{"formula": "3C-silicon carbide", "case": "Cr replacing Si (Cr_Si), q = +2, defect density 1×10²⁰ cm⁻³, without phonon-carrier scattering", "xc": "r²SCAN + T-matrix and Boltzmann transport", "remark": "this method missed its lab check on dopants that give free carriers; the defect's scattering is probably a little low", "average inverse relaxation time for phonon-defect scattering at 2 THz (force-constant change ΔK only) [ns⁻¹]": 0.12, "average inverse relaxation time for phonon-defect scattering at 3 THz (force-constant change ΔK only) [ns⁻¹]": 0.62, "average inverse relaxation time for phonon-defect scattering at 4 THz (force-constant change ΔK only) [ns⁻¹]": 1.9, "average inverse relaxation time for phonon-defect scattering at 6 THz (force-constant change ΔK only) [ns⁻¹]": 8.5, "average inverse relaxation time for phonon-defect scattering at 8 THz (force-constant change ΔK only) [ns⁻¹]": 24, "average inverse relaxation time for phonon-defect scattering at 12 THz (force-constant change ΔK only) [ns⁻¹]": 63}